HISS run on SiO2 layer on Si0.75Ge0.25(001) strained to match silicon in-plane, Si dangling bond (backed by two Si and one Ge, a model of the Pb1 centre) near the interface, 1.0 Å into the Si0.75Ge0.25 from interface 1, total charge 0, reaction: Si-H + NH3 → Si-NH2 + H2 (remark: one path at one site in one model; the bonds that change differ from those named; an end point may not be fully relaxed; not checked against measurements) finished: back-reaction barrier, Eb,rev = 1.83 eV